DFT results

crystal; space group; system; experimental value; method; remark; result
Sr3CuAg2As3; R32; -; -; HSE06; -; density of electronic states g(E) within roughly 0.2 eV on either side of the Fermi level 0.052 states/eV per atom
Pt₆AgSb; Fm3̄m; on the lattice of Pt6CuSb; -; HSE06; without LO-TO splitting; highest Γ-point phonon frequency 216 cm^-1
Ba₂AuO₂F; R3̄m; -; -; HSE06; -; incompressibility 46 GPa
CsCl-type CoSi; -; -0.75% biaxial strain in the (001) plane; -; rSCAN; -; net magnetic moment μ 0.4 μ_B/atom
Ba₂SbAsO₆; Fm3̄m; -; -; r2SCAN+rVV10; -; volume per atom 14 Å3/atom
MgTlAs; P4/nmm; -; -; PET-OMAD-S (machine-learned potential); -; lowest zone-centre optic mode frequency (negative when imaginary) 43.30 cm^-1
Ti₂VW; Fm3̄m; -; -; PET-OMat-S (machine-learned potential); -; incompressibility 139 GPa
KMgPCl6; P312; -; -; PBEsol; -; "G_VRH 8.24 GPa; E_VRH 21.51 GPa; elastic constant C11 40.59 GPa; elastic constant C12 18.87 GPa; elastic constant C13 11.80 GPa"
AgCuAl₂; Cmme; -; -; MS1; -; density of electronic states g(E) within roughly 0.2 eV on either side of the Fermi level 0.286 states/eV per atom
Ti₂PtRhCu₂Al₂; P4̄m2; -; -; SevenNet-0 (machine-learned potential); doubtful: it relaxed to a cell whose proportions differ from the given one's by over 8%; "elastic constant C11 194.7 GPa; elastic constant C12 125.3 GPa; elastic constant C13 159.0 GPa; elastic constant C33 181.9 GPa; elastic constant C44 37.76 GPa"
Rb₂TiBrCl₅; I4mm; -; -; HSE06; -; computed band gap E_g 3.1 eV
BiGaO₃; Cm; at 3 GPa; -; r2SCAN; -; volume per atom 13 Å3/atom
NaScOsH₆; F4̄3m; on the lattice of NaLaOsH6; -; r2SCAN; without LO-TO splitting; highest Γ-point phonon frequency 1949 cm^-1
CsRbPb₂Br₆; Pmn2₁; -; -; PBEsol; -; "lowest zone-centre optic mode frequency (negative when imaginary) 18.66 cm^-1; orientationally averaged electronic relative permittivity ε_r,∞ 4.117; directionally averaged long-wavelength refractive index 2.029"
HgZn₄SeTe₄; Cm; +0.75% biaxial strain in the (001) plane; -; DSH; -; computed band gap E_g 1.6 eV
Mg₂AlGeP; P2₁/m; -; -; r2SCAN; -; volume per atom 20 Å3/atom
Mg₂HgGe; Fm3̄m; -; -; vdW-DF2; -; incompressibility 41 GPa
rutile MgF2; P42/mnm; started as Pnnm; band gap 12.2 eV; HSE06; -; computed lowest direct bandgap 9.518 eV
Zn₃PtSn₈; Pm3̄m; -; -; PBEsol; -; lowest zone-centre optic mode frequency (negative when imaginary) 54.20 cm^-1
SrZnInAl2; Imm2; on the lattice of SrZnInGa2; -; N12; -; density of electronic states g(E) within roughly 0.2 eV on either side of the Fermi level 0.274 states/eV per atom
LaYO₃; C2/m; -; -; PBEsol; doubtful: the cell and its end members may not have kept one structure; ΔH_mix relative to Y₂O₃ (C2/m) and La₂O₃ (C2/m) 25.10 meV/atom
Ag2AcScSe4; P2/m; -; -; HSE06; doubtful; directional harmonic mean hole mass ⟨1/m_h*⟩⁻¹ 0.314 m0
Sr₂MgO₂ClBr; I4mm; -; -; PBEsol; -; "lowest zone-centre optic mode frequency (negative when imaginary) 84.00 cm^-1; orientationally averaged electronic relative permittivity ε_r,∞ 3.673; directionally averaged long-wavelength refractive index 1.916; n_e − n_o 0.044"
Si₅GeSn₄; I4̄m2; at 4 GPa; -; r2SCAN; -; lowest zone-centre optic mode frequency (negative when imaginary) 57.69 cm^-1